First-principles data

[r2SCAN+rVV10] clean Ru(0001) surface, tricarbonyl(trimethylenemethane)ruthenium adsorbed on a full inhibitor layer of butanal (bound by butanal → C4H7O* + ½ H2; 3.8 per nm²), 1.57 nm² periodic slab model: nearest-neighbour distance from the molecule's C to inhibitor H = 2.59 Å, vertical distance of the precursor's Ru above the undisturbed layer's highest heavy atom = 2.3 Å, q_Bader of the adsorbed molecule = 0.00 e
[r2SCAN+rVV10] bare Cu(111), tricarbonyl(trimethylenemethane)ruthenium adsorbed on a full inhibitor layer of pyridine (bound by pyridine → C5H4N* + ½ H2; 4.7 per nm²), 1.48 nm² cell: nearest-neighbour distance from the molecule's C to inhibitor H = 2.62 Å, vertical distance of the precursor's Ru above the undisturbed layer's highest heavy atom = 3.7 Å, q_Bader of the adsorbed molecule = -0.01 e
[r2SCAN+rVV10] m-ZrO2(-111) hydroxylated with 4.5 bridging OH nm⁻², bis(ethylcyclopentadienyl)ruthenium adsorbed on a full inhibitor layer of butylphosphonic acid (bound by BuPO3H2 + OH* → PC4H10O3* + H2O; 4.5 per nm²), 1.33 nm² periodic slab model (remark: the reference layer relaxed to a lower form): nearest-neighbour distance from the molecule's C to inhibitor H = 2.61 Å, vertical distance of the precursor's Ru above the undisturbed layer's highest heavy atom = 0.9 Å, q_Bader of the adsorbed molecule = 0.01 e
[r2SCAN+rVV10] bare TiN(100), tricarbonyl(trimethylenemethane)ruthenium adsorbed on a full inhibitor layer of butylphosphonic acid (bound by BuPO3H2 → PC4H10O3* + ½ H2; 5.6 per nm²), 1.78 nm² cell (remark: its electronic state is in doubt): nearest-neighbour distance from the molecule's C to inhibitor H = 2.79 Å, vertical distance of the precursor's Ru above the undisturbed layer's highest heavy atom = 3.9 Å, q_Bader of the adsorbed molecule = -0.01 e
[r2SCAN+rVV10] a-SiO2 slab with 4.1 surface OH per nm², bis(ethylcyclopentadienyl)ruthenium adsorbed on a full inhibitor layer of methanesulfonic acid (bound by MeSO3H + OH* → CH3SO3* + H2O; 3.4 per nm²), less one molecule per cell,, 1.45 nm² periodic slab model (remark: one patch of a glass that a learned potential made; the slab has a lower form): nearest-neighbour distance from the molecule's C to inhibitor H = 2.58 Å, vertical distance of the precursor's Ru above the undisturbed layer's highest heavy atom = 1.3 Å, q_Bader of the adsorbed molecule = 0.02 e
[r2SCAN+rVV10] a-HfO2 slab with 6.7 surface OH per nm², (cyclopentadienyl)tris(dimethylamido)hafnium adsorbed on a full inhibitor layer of hexafluoroacetylacetone (enol) (bound by Hhfac + OH* → C5HO2F6* + H2O; 2.5 per nm²), 1.19 nm² periodic slab model (remark: one patch of a glass that a learned potential made): nearest-neighbour distance from the molecule's C to inhibitor H = 2.51 Å, vertical distance of the precursor's Hf above the undisturbed layer's highest heavy atom = 2.1 Å, q_Bader of the adsorbed molecule = 0.07 e
[r2SCAN+rVV10] amorphous Si3N4 with 4.3 NH2 and 4.3 NH per 100 Å² of surface, tricarbonyl(trimethylenemethane)ruthenium adsorbed on a full inhibitor layer of benzenethiol (bound by PhSH + NH2* → C6H5S* + NH3; 3.4 per nm²), 1.16 nm² periodic slab model (remark: one patch of a glass that a learned potential made; the slab has a lower form): nearest-neighbour distance from the molecule's C to inhibitor H = 2.62 Å, vertical distance of the precursor's Ru above the undisturbed layer's highest heavy atom = 1.8 Å, q_Bader of the adsorbed molecule = -0.02 e
[r2SCAN+rVV10] bare W(110), bis(ethylbenzene)molybdenum adsorbed on a full inhibitor layer of ethanol (bound by EtOH → C2H5O* + ½ H2; 6.7 per nm²), less one molecule per cell,, 1.48 nm² cell (remark: a better pose may have been missed; the reference layer relaxed to a lower form): nearest-neighbour distance from the molecule's C to inhibitor H = 2.68 Å, vertical distance of the precursor's Mo above the undisturbed layer's highest heavy atom = 4.0 Å, q_Bader of the adsorbed molecule = 0.02 e